Computed values

HSE12s run on LaReSi2 in Cmcm finished: DOS within ~0.2 eV of EF = 0.349 states/eV per atom